First-principles data

formula, space group, method, remark, barrier to splitting adsorbed NH3 in r2SCAN [eV], transition-state energy for splitting NH3 in r2SCAN [eV], energy of NH3's fragments side by side in r2SCAN [eV]
rhombohedral As5Sc6Se(01-111) surface, R3m, r2SCAN meta-GGA, "on the first side of (0 1 −1 11), N next to Sc, H to As", 0.87, -0.64, -1.99